Simulation summary

rhombohedral BiYbBa2O6 (space group R-3, rhombohedral); HSE06; density of states within about 0.4 eV of the Fermi energy: 0.251 states/eV per atom
monoclinic NbTiSi4 (space group C2/m, monoclinic); MACE-MPA-0 (machine-learned potential); E_form: -0.51 eV atom⁻¹
orthorhombic Fe2P (space group Pnma, orthorhombic), (001) face, t_film = 12.9 Å; rMS-RPBEl; net magnetization: 0.84 μB/atom
hexagonal Zn2Ag3La (space group P63/mmc, hexagonal); vdW-DF-C09 (remark: doubtful: it includes the strain energy of another functional's geometry); E_form: -0.19 eV atom⁻¹
orthorhombic CrZnSnSe4 (space group Imma, orthorhombic), gallium substituting for tin (Ga_Sn), sublattice concentration 1/4; HSE06; density of states within about 0.4 eV of the Fermi energy: 0.212 states/eV per atom; spin polarization around the Fermi energy: 39.27 %; total magnetization of the cell: 11.16 μ_B; largest atomic spin magnetic moment: 3.155 μ_B
CsCl-type ZnEr, (110) face, t_film = 5.0 Å; PBEsol; average nearest-neighbour interatomic distance: 2.910 Å; film thickness measured between the outermost atomic centers: 2.552 Å; minimum atomic pair distance r_min: 2.910 Å
monoclinic NbAlSc2O7 (space group Cm, monoclinic), (010) face, t_film = 13.3 Å; r2SCAN; computed smallest valence-to-conduction band gap at the same k-point: 4.183 eV
Fe2CoNi3 (space group Cmmm), (100) surface, 5.2 Å film; HSE06; computed electronic band gap: 0.00 eV